WCrN2 (space group #194); PBEsol; density of states within about 0.4 eV of the Fermi energy: 0.608 states/eV per atom